Calculated properties

crystal & system & theory & remark & C 1s binding-energy shift relative to gas-phase Hf(NMe2)4 (C bonded to 3 H and N), averaged over 8 atoms of this kind [eV] \\
\hline
α-cristobalite SiO₂(101) with 4.9 Q³ silanols/nm² & C atom (in C6H20Hf2N3O3; bonded to 3 H and N; one of 6 alike) of the adsorbed product of the step Hf-O-H* + Hf(NMe2)4 → Hf-O-Hf(NMe2)3* + HNMe2 (earlier: HfCl4 binds at O-H and loses Cl as HCl, then H2O replaces the grafted group's Cl with OH, releasing HCl (three times)), surface concentration Γ = 0.61 nm⁻² & HSE06 ΔSCF on r2SCAN+rVV10 geometries & not checked against measurements; the product may have lower forms & -0.18 \\